DFT results

Compound	System	Method	Remark	Bader charge on Hf [e]	Total net charge on the ligands (Bader) [e]	Outward displacement of the Hf atom [Å]	Bond length from the Hf atom to its nearest bonded surface atom [Å]	no. of Hf-surface bonds left
chlorinated m-HfO₂(1̄11) with 9.2 Cl/nm²	top Hf atom (originally bonded to 4 O and 3 Cl) carrying 3 C2H5 (the surface has 3 Cl fewer), 1.31 nm² cell	r2SCAN+rVV10	includes the strain of a crowded layer	2.28	-1.54	3.10	2.54	4